DFT results

A C atom (in C4H11HfN2; bonded to 3 H and N; one of 3 alike) of the adsorbed product of the step O-Hf(NMe2)3* → O-Hf(NMe2)(NMeCH2)* + HNMe2 (earlier: Hf(NMe2)4 binds at O-H and loses NMe2 as HNMe2) on hydroxylated monoclinic HfO2(-111), with 2.3 terminal OH and 2.3 bridging OH per nm² (coverage 0.76 per nm²) was studied in PBEsol ΔSCF on r²SCAN+rVV10 geometries (remark: not checked against measurements; the product may have lower forms), where its core-level C 1s binding-energy shift (relative to C bonded to 3 H and N in gaseous Hf(NMe2)4, a mean over 8 such atoms) equals -0.39 eV.
Within DFT-r2SCAN, an O atom (bonded to 3 In and 1 Ga; to 3 In without the defect; 2.24 Å from the defect) at an O vacancy holding two H (charge +2; as one H on metal and a hydroxyl; the missing O was bonded to 1 In, 1 Ga and 1 Zn; nearest metals Zn at 1.9 Å, Ga at 1.9 Å, In at 2.3 Å, Ga at 3.3 Å and In at 3.7 Å) in amorphous In-Ga-Zn oxide (In:Ga:Zn = 3:2:1) (remark: such values missed their lab check; a learned potential made the glass) is found to have a quadrupole coupling C_Q of ¹⁷O of -1.83 MHz and a field-gradient asymmetry η of 0.38.
SiH2CH3 adsorbed on Co/Si-terminated CoSi(100) precovered with 2.6 acac per nm² (1.56 nm² cell, acac: acetylacetonate) was studied in rev-vdW-DF2, where its shortest bond from adsorbate Si to surface Co equals 2.27 Å, its shortest bond from adsorbate Si to surface Si equals 2.76 Å, its shortest bond from adsorbate H to surface Co equals 1.55 Å, its C-H bond length within the adsorbate equals 1.10 Å, its C-Si bond length within the adsorbate equals 1.90 Å and its longest Si-H bond length within the adsorbate equals 1.72 Å.
An O atom (bonded to 1 In, 1 Ga and 2 Zn; 3.31 Å from the defect) at interstitial H (charge -1; as a hydroxyl; nearest metals Zn at 2.7 Å, In at 2.7 Å, In at 3.1 Å, Zn at 3.2 Å and Ga at 3.3 Å) in amorphous In-Ga-Zn oxide (In:Ga:Zn = 1:4:1) was studied in LAK on r²SCAN geometries (remark: such values missed their lab check; a learned potential made the glass; metals trap two of the electrons, and in HSE06 such forms are almost never as stable as charge +1), where its quadrupole coupling C_Q of ¹⁷O equals 2.26 MHz.
A Ga atom (bonded to 4 O at 1.80 to 1.86 Å) in a-In–Ga–Zn–O with cation ratio In:Ga:Zn = 1:2:1 (defect-free, melt-quenched sample 8) was studied in HSE06 on r²SCAN geometries (remark: such values missed their lab check; a learned potential made the glass), where its quadrupole coupling C_Q of ⁷¹Ga equals -14.8 MHz.
Within r²SCAN+rVV10, a zero-bias junction of FE Hf$_{0.5}$Zr$_{0.5}$O$_2$(001) (Pca2_1) with N-terminated TiN(111) on both sides (8 cation planes thick, ordered alloy, rock-salt TiN strained to fit the film, abrupt single-domain model, polarization counted from cubic fluorite, with 1/2 O added for each outermost cation at its top interface, polarized toward the top interface, at the interface that the polarization points toward) (remark: not checked against measurements; an electrode reconstructed) is found to have a distance from the film's outermost cations to the electrode's first plane of 3.68 Å, a buckling of the electrode's first plane of 0.38 Å, a Bader charge of the nearer half of the electrode of 2.15 e/nm², a mean Bader charge of the film's outermost O of -1.27 e and a greatest height of the film's O beyond its outermost cations of 1.31 Å.
Within DFT-r2SCAN, an O atom (bonded to 3 Ga; 3.08 Å from the defect) at interstitial H (charge -1; as H on metal; nearest metals Ga at 1.5 Å, In at 2.7 Å, Ga at 2.8 Å, Ga at 3.5 Å and Ga at 3.6 Å) in a-In-Ga-O (cation ratio In:Ga = 1:2) (remark: such values missed their lab check; a learned potential made the glass; usually not the lowest form at this charge; includes a lasting rearrangement of the glass) is found to have a quadrupole coupling C_Q of ¹⁷O of 5.34 MHz and a field-gradient asymmetry η of 0.51.
Within DFT-PBEsol, Ga at the Σ13 (320)[001] symmetric tilt grain boundary in fcc Cu (one solute atom per 0.69 nm²) (remark: only its sign in r2SCAN was checked against measurements) is found to have a Rice-Wang change in the work of separation per solute atom (negative if embrittling) (solute left where the cleavage finds it) of -0.25 eV.
Within DFT-r2SCAN, Fe substituting for Ga at an undissociated basal screw dislocation in hexagonal gallium nitride [P6$_3$mc] (Burgers vector 1/3⟨11-20⟩, line along ⟨11-20⟩, core structure: shuffle set, in the middle of a six-membered ring, one defect per 12.7 Å of line) (remark: this method missed its lab check in Si) is found to have a binding energy to the dislocation (positive if they attract, Fermi level 0.16 eV above the valence band) of 0.62 eV and a binding energy to the dislocation (positive if they attract, Fermi level 2.15 eV above the valence band) of 0.73 eV.
Within DFT-HSE06, $\mathrm{Cu_{La}}$ in A-type lanthanum oxide (μ$_{tot}$(q = -1) = 1 μB, μ$_{tot}$(q = -2) = 0 μB) (remark: it has rearranged away from the named sites) is found to have a transition level above valence band (-1/-2) of 2.48 eV and a transition level below conduction band (-1/-2) of 2.76 eV.
A surface Pd atom (bonded to 9 Pd, and to Si of the adsorbate; 0.1 Å above the adsorbate-free surface's top heavy atom; Pd-Pd 2.73 to 2.80 Å, Pd-adsorbate Si 2.61 Å) beside reacted SiH2Cl2 (split into Cl2Si (on Pd) and 2 × H (on Pd)) on clean (111) surface of palladium (surface coverage 0.95 nm⁻²) was studied in RPBE ΔSCF on r²SCAN+rVV10 geometries (remark: its lab check passed, but had no case like this; other products may be lower), where its core-level Pd 3d5/2 binding energy (from the Fermi level, calibrated to one measured line) equals 335.08 eV and its core-level Pd 3d5/2 binding-energy shift (relative to the substrate's own line) equals -0.01 eV.
The $\mathrm{H_{i}}$–$\mathrm{V_{O}}$ pair in α-beryllium oxide (charge +1, C3v symmetry, atom: the defect's H, with 4 Be as neighbours) was studied in DFT-r2SCAN (remark: the H fills the vacancy), where its single-atom (Einstein) wavenumber (stiffest axis, with all other atoms held) equals 1087 cm-1, its single-atom (Einstein) wavenumber (middle axis, with all other atoms held) equals 1086 cm-1 and its single-atom (Einstein) wavenumber (softest axis, with all other atoms held) equals 1043 cm-1.
An ordered monolayer of the amine C12H27N (R-NH2 → RNH2*, R = dodecyl) on (110) face of bare niobium (grafting density 3.72 molecules/nm², 2 per simulation cell) was studied in rev-vdW-DF2 (remark: this kind of calculation missed its lab check; such tilts were far too large), where its mean tilt of the tails from the surface normal equals 49.5 degrees.
Within HISS, an In vacancy in the interfacial region of pseudomorphic In$_{0.5}$Ga$_{0.5}$As on InP(001) (depth 6.7 Å in InP from interface 1, 4 P nearest neighbours) (remark: one site in one model; one charge is only metastable; the defect moves or rebonds away from this site; the same calculation in HSE06 missed its lab check) is found to have a transition level above valence band of In0.5Ga0.5As (+2/+1) of -0.29 eV and a transition level above valence band of In0.5Ga0.5As (+1/0) of 1.05 eV.
A Cl atom (in Cl4Ta; bonded to Ta, and to Ga of the surface; Cl-Ta 2.71 Å, Cl-surface Ga 2.26 Å) of reacted TaCl5 (split into Cl4Ta (on Ga and O) and Cl (on Ga)) on bare β-Ga2O3(010) (coverage 0.73 per nm²) was studied in HSE06 ΔSCF on r²SCAN+rVV10 geometries (remark: its lab check passed, but had no case like this; the surface is metastable, as it has a lower form; other products may be lower), where its core-level Cl 2p3/2 binding energy (from the vacuum level of the adsorbate-free surface, calibrated to one measured line) equals 204.95 eV.
Within RPBE//rev-vdW-DF2, SiHCl$_2$ at the Si-terminated (111) surface of CoSi$_2$ precovered by 1.3 iPr-amd per nm² (1.49 nm² cell, iPr-amd: N,N'-diisopropylacetamidinate) (remark: the same calculation in rev-vdW-DF2 missed its lab check on clean surfaces) is found to have a formation energy (against HCl(g), SiH4(g) and H2(g)) of -1.05 eV.
A surface N atom (bonded to 5 Ta, and to Ta of the adsorbate; 0.6 Å below the adsorbate-free surface's top heavy atom) beside intact adsorbed TaCl5 on TaN(100) (cubic, clean, distorted) (surface coverage 0.65 nm⁻²) was studied in RPBE ΔSCF on r²SCAN+rVV10 geometries (remark: its lab check passed, but had no case like this; the thin slab distorts; the surface is metastable, as it has a lower form; the slab is probably too thin, so it may be 0.4 eV off), where its core-level N 1s binding energy (from the Fermi level, calibrated to one measured line) equals 398.08 eV and its core-level N 1s binding-energy shift (relative to the substrate's own line) equals -0.37 eV.
the product complex of the gas-phase ligand exchange IrF6 + Al(N(CH3)2)3 → Ir(N(CH3)2)F5 + Al(N(CH3)2)2F (quartet) was studied in r²SCAN-D4//ωB97X-D3(BJ) (remark: not checked against measurements; spin-contaminated; strong spin-orbit coupling is left out), where its enthalpy at 298 K relative to the separated reactants equals -544.2 kJ/mol.
a wurtzite-type Al$_{0.67}$Sc$_{0.33}$N(0001) capacitor with Ti-terminated TiN(111) electrodes at zero bias (8 cation planes thick, ordered alloy with zigzag chains of the rarer cation, rock-salt TiN strained to fit the film, abrupt single-domain model, with Nb in place of the metal of the electrode's first plane at its top interface, polarized away from the top interface, at the interface that the polarization points toward) was studied in r²SCAN+rVV10 (remark: not checked against measurements; the electrode is strained by up to 5.6%), where its distance from the film's outermost cations to the electrode's first plane equals 2.59 Å, its buckling of the electrode's first plane equals 0.24 Å, its Bader charge of the nearer half of the electrode equals -0.06 e/nm², its mean Bader charge of the film's outermost N equals -2.23 e and its greatest height of the film's N beyond its outermost cations equals -0.52 Å.
Within DFT-PBEsol, a single Ag adatom on monolayer h-BN under 3% of biaxial tension (remark: the same calculation in r2SCAN+rVV10 missed its lab check on barriers; the search for paths was incomplete) is found to have a hopping diffusion barrier in the easiest direction of 0.027 eV.
A Ga atom (bonded to 4 O; 3.91 Å from the defect) (the lower in coupling of 2 such) at an O vacancy (charge +2; the missing O was bonded to 3 Ga; nearest metals Ga at 1.9 Å, Ga at 1.9 Å, Ga at 2.0 Å, Ga at 3.5 Å and Ga at 3.6 Å) in a-In-Ga-O (cation ratio In:Ga = 1:5) was studied in HSE06 on r²SCAN geometries (remark: such values missed their lab check; a learned potential made the glass), where its quadrupole coupling C_Q of ⁷¹Ga equals -16.6 MHz.
Within LAK on r²SCAN geometries, an O atom (bonded to 1 Ga and 3 Zn; 3.65 Å from the defect) at interstitial H (charge -1; as a hydroxyl; nearest metals Zn at 2.4 Å, Zn at 2.4 Å, Ga at 2.6 Å, In at 2.7 Å and Ga at 3.0 Å) in a-In–Ga–Zn–O with cation ratio In:Ga:Zn = 1:3:6 (remark: such values missed their lab check; a learned potential made the glass; metals trap two of the electrons, and in HSE06 such forms are almost never as stable as charge +1; includes a lasting rearrangement of the glass) is found to have a quadrupole coupling C_Q of ¹⁷O of 2.48 MHz.
the reaction SiF$_3$-OSi(OH)$_3$ + HO$_2$⁻ (aq, Si-O cleavage, anion O-O bond kept, SiO$_2$ cluster model) (with 3 extra explicit water molecules and 1 M etchant, via an associative route) was studied in LC-ωPBE-D3(BJ)/SMD//B3LYP-D4 (remark: this method missed its lab check), where its Gibbs energy barrier at 25 °C (largest rise from the reactants or any minimum reached first) equals 42.9 kJ/mol and its log10 of the Eyring rate per bond in s⁻¹ (25 °C, 1 mol/L of etchant) equals 5.3.
An isolated 0.41 nm thick (112) slab of tetragonal diplatinum silicide [I4/mmm] (2 atomic layers thick, [11$\bar{1}$] transport direction, T = 300 K) was studied in DFT-r2SCAN (remark: not checked against measurements), where its ballistic conductance per width equals 5.69 G₀/nm, its ballistic conductance per cross-sectional area equals 1.08 ×10¹⁵ S/m², its ratio to the bulk's ballistic conductance per area equals 1.35 and its ratio to the bulk's conductivity (at the same constant relaxation time) equals 0.966.